Crystal, Functional, Remark, Thermochemical reaction threshold ΔE(0 K) [eV]
gas-phase dissociative electron attachment e⁻ + Zr(NMe2)(OH)3 → Zr(OH)3 + NMe2⁻, CCSD(T)//ωB97X-D3(BJ), not checked against measurements, 3.24